The reaction [C6H9]* + RuO4 → [C6H9]O2RuO2* at a full inhibitor layer of 1-hexyne (bound by BuCCH → C6H9* + ½ H2; 6.3 per nm²), less one molecule per cell, on Ru (0001), bare (supercell area of 1.57 nm²) was studied in rev-vdW-DF2//r²SCAN+rVV10 (remark: not checked against measurements), where its ΔE_rxn (separated reactants → adsorbed products) equals -1.87 eV.
The reaction O-[C3H9Si]* + Hf(NMe2)4 → O-Hf(NMe2)3* + [C3H9Si]NMe2 (Hf(NMe2)4 = tetrakis(dimethylamido)hafnium) at a full inhibitor layer of (dimethylamino)trimethylsilane (bound by SiMe3(NMe2) + H* → SiC3H9* + C2H7N; 3.1 per nm²), less one molecule per cell, on hydroxylated monoclinic HfO2(-111), with 2.3 terminal OH and 2.3 bridging OH per nm² (1.31 nm² cell) was studied in optB88-vdW//r²SCAN+rVV10 (remark: not checked against measurements; the reference layer relaxed to a lower form), where its ΔE_rxn (separated reactants → adsorbed products) equals -0.15 eV and its ΔE_rxn (separated reactants → separated products) equals -1.58 eV.
Within transition-state theory on optB88-vdW//r²SCAN+rVV10, WCl5 adsorbed on a full inhibitor layer of aniline (bound by aniline → C6H6N* + ½ H2; 2.7 per nm²), less one molecule per cell, on W (110), bare (supercell area of 1.48 nm²) (remark: not checked against measurements; with estimated vibrations) is found to have an Arrhenius activation energy of molecular desorption at 400 °C of 4.40 eV, a log10(k_des/s⁻¹) for molecular desorption at 250 °C of -24.9, a log10(k_des/s⁻¹) for molecular desorption at 400 °C of -15.4 and a log10(k_des/s⁻¹) for molecular desorption at 550 °C of -9.4.
The reaction O-[C3H9Si]* + Si(NCO)4 → O-Si(NCO)3* + [C3H9Si]NCO at a full inhibitor layer of (dimethylamino)trimethylsilane (bound by SiMe3(NMe2) + H* → SiC3H9* + C2H7N; 2.8 per nm²) on amorphous SiO2 with 4.1 OH per 100 Å² of surface (1.45 nm² supercell, gas pressure 10 Pa) was studied in transition-state theory on optB88-vdW//r²SCAN+rVV10 (remark: not checked against measurements; an unconfirmed saddle; one patch of a glass that a learned potential made; the slab has a lower form; with estimated vibrations), where its kB T² d ln k/dT for the reaction from the adsorbed state at 250 °C equals 2.42 eV, its decadic logarithm of the rate coefficient in s⁻¹ for reaction out of the adsorbed state at 250 °C equals -13.3, its log10(k_−1/s⁻¹) for the reverse step at 250 °C equals -10.9 and its decadic logarithm of the reaction probability per incident molecule at 250 °C equals -22.8.
The reaction MoO2Cl2 → MoO2Cl* + Cl* at a full inhibitor layer of hexafluoroacetylacetone (enol) (bound by Hhfac → C5HO2F6* + ½ H2; 2.8 per nm²), less one molecule per cell, on clean (100) surface of TiN (1.78 nm² supercell, gas pressure 10 Pa) was studied in transition-state theory on rev-vdW-DF2//r²SCAN+rVV10 (remark: not checked against measurements; its electronic state is in doubt; with estimated vibrations), where its decadic logarithm of the rate coefficient in s⁻¹ for reaction out of the adsorbed state at 400 °C equals 7.9.
MoCl5 adsorbed on a full inhibitor layer of (dimethylamino)trimethylsilane (bound by SiMe3(NMe2) → SiC5H14N* + ½ H2; 1.9 per nm²) on Cu (110), bare (supercell area of 1.08 nm²) was studied in r²SCAN+rVV10 (remark: the inhibitors move aside, over an unknown barrier), where its closest Cl···Cu contact, Cl of the molecule to Cu of the surface equals 2.22 Å, its vertical distance of the precursor's Mo above the undisturbed layer's highest heavy atom equals -2.7 Å and its net Bader charge on the adsorbed molecule equals -1.38 e.